Ir3Ce (R-3m, #166) was studied in SCAN (remark: doubtful: the average over energy may be far from the value at the Fermi level itself, and can even change the other way), where its DOS near E_F (about ±0.4 eV) equals 1.177 states/eV per atom.
BiPd (Cmc21) was studied in WC, where its DOS near E_F (about ±0.4 eV) equals 0.442 states/eV per atom.
Ni2Pd (I4/mmm, #139) (spin-restricted) was studied in WC (remark: doubtful), where its DOS near E_F (about ±0.4 eV) equals 2.049 states/eV per atom.
cubic NbSrO3 was studied in DFT-PBE, where its DOS near E_F (about ±0.4 eV) equals 0.255 states/eV per atom.
NbTi4Zr2N7 (R-3m, #166) was studied in r2SCAN+rVV10, where its DOS near E_F (about ±0.4 eV) equals 0.389 states/eV per atom.
WTaO4 (P-42_1m, #113) was studied in DFT-PBE, where its DOS near E_F (about ±0.4 eV) equals 0.369 states/eV per atom.
Within DFT-PBE, AlTi2O4 (Fd-3m, #227) (at 6 GPa) is found to have a DOS near E_F (about ±0.4 eV) of 0.475 states/eV per atom.
cubic CoSe2 was studied in PW91, where its DOS near E_F (about ±0.4 eV) equals 0.720 states/eV per atom.
Within RPBE, Cu7Co2Fe3 (P-4m2, #115) is found to have a DOS near E_F (about ±0.4 eV) of 0.832 states/eV per atom, a spin polarisation near the Fermi level of -64.81 % and a largest atomic spin magnetic moment of 2.777 μB.
Within rSCAN, Ba2Ti2Fe2As4O (I4/mmm) (+3.6% biaxial strain in the (001) plane, other dimensions held) (remark: doubtful) is found to have a DOS near E_F (about ±0.4 eV) of 0.674 states/eV per atom.
Within DFT-PBEsol, Ni2RuTiSi8 (Cmmm, #65) (at 4 GPa) is found to have a DOS near E_F (about ±0.4 eV) of 0.308 states/eV per atom.
Within DFT-PBEsol, NiCoRu2Si8 (P4mm, #99) (at 3 GPa) is found to have a DOS near E_F (about ±0.4 eV) of 0.399 states/eV per atom.
Ti3WO8 (C222, #21) (under biaxial strain of +3% in the (010) plane, other dimensions fixed) was studied in PW91 (remark: doubtful: the average over energy may be far from the value at the Fermi level itself, and can even change the other way), where its DOS near E_F (about ±0.4 eV) equals 0.485 states/eV per atom and its spin polarisation near the Fermi level equals 48.39 %.
Hg2Sr2CTe (P-6, #174) (at the lattice parameters of Ca2Hg2CTe) was studied in DFT-PBE, where its DOS near E_F (about ±0.4 eV) equals 0.300 states/eV per atom.
Within MS2, tetragonal rutile VO2 (initial structure: rutile) is found to have a DOS near E_F (about ±0.4 eV) of 0.371 states/eV per atom, a spin polarisation near the Fermi level of 99.44 % and a largest atomic spin magnetic moment of 1.108 μB.
Within LDA+SOC, Ti3WSSe7 (P3m1, #156) (at the lattice parameters of WMo3SSe7) is found to have a DOS near E_F (about ±0.4 eV) of 0.480 states/eV per atom.
NaYPd10 (P6/mmm) (+0.8% uniaxial strain along [0001]) was studied in DFT-PBEsol, where its DOS near E_F (about ±0.4 eV) equals 0.826 states/eV per atom, its energy difference ΔE with respect to the unstrained lattice equals 0.700 meV per atom and its longitudinal stress in uniaxial tension (+) or compression (−) equals 1.630 GPa.
PbMo6Se4S4 (P-1, #2) was studied in WC (remark: doubtful: the average over energy may be far from the value at the Fermi level itself, and can even change the other way), where its DOS near E_F (about ±0.4 eV) equals 0.461 states/eV per atom.
Within DFT-r2SCAN, Sn4Ni3Au (Pmma, #51) (at the lattice parameters of AuCu3Sn4) is found to have a DOS near E_F (about ±0.4 eV) of 0.507 states/eV per atom.
Pt3Co2Si10 (I4/mmm, #139) (at 6 GPa) was studied in DFT-PBEsol, where its DOS near E_F (about ±0.4 eV) equals 0.172 states/eV per atom.
Bi3In5 (I4/mcm, #140) (uniaxial [110] strain of +1.5%) was studied in DFT-PBE, where its DOS near E_F (about ±0.4 eV) equals 0.541 states/eV per atom, its energy difference ΔE with respect to the unstrained lattice equals 0.554 meV per atom and its longitudinal stress in uniaxial tension (+) or compression (−) equals 0.374 GPa.
Within DFT-PBEsol, Ge3NbO8 (P-4m2, #115) (remark: doubtful) is found to have a DOS near E_F (about ±0.4 eV) of 0.206 states/eV per atom.
Within revTPSS, Mo3Ti3Si5 (Cm, #8) (at 6 GPa) is found to have a DOS near E_F (about ±0.4 eV) of 0.632 states/eV per atom.
Within PW91, AuLaCaSi3 (Amm2, #38) ((001) plane strained biaxially by -2.25%) is found to have a DOS near E_F (about ±0.4 eV) of 0.431 states/eV per atom.
Within DFT-PBEsol, Zr3Al3C5 (P63/mmc) is found to have a DOS near E_F (about ±0.4 eV) of 0.093 states/eV per atom.
NbSiCSn (Cm, #8) was studied in DFT-PBE, where its DOS near E_F (about ±0.4 eV) equals 0.452 states/eV per atom.
Within DFT-r2SCAN, Ni8NbTa3 (P3m1, #156) (under +1.5% shear between [0001] and [1-100]) is found to have a DOS near E_F (about ±0.4 eV) of 1.230 states/eV per atom, an energy difference ΔE with respect to the unstrained lattice of 0.728 meV per atom and a shear stress of 1.235 GPa.
Co7Sn4 (P-6m2) was studied in DFT-PBEsol, where its DOS near E_F (about ±0.4 eV) equals 1.365 states/eV per atom, its spin polarisation near the Fermi level equals -50.51 % and its largest atomic spin magnetic moment equals 1.210 μB.
PtNi3Ge4 (P21/m) was studied in DFT-r2SCAN, where its DOS near E_F (about ±0.4 eV) equals 0.319 states/eV per atom.
Ge3Bi2Te6 (R3m, #160) was studied in DFT (LDA), where its DOS near E_F (about ±0.4 eV) equals 0.258 states/eV per atom.
Within PBE+D3(BJ), Sn3GeTe8 (P2/m, #10) is found to have a DOS near E_F (about ±0.4 eV) of 0.558 states/eV per atom.
L11 PdPt was studied in WC (remark: doubtful), where its DOS near E_F (about ±0.4 eV) equals 1.596 states/eV per atom.